Simulation summary

Au16Fe2Ti9 [#12], dopants far apart by DFT (r2SCAN) => shortest Fe–Fe distance 4.098 Å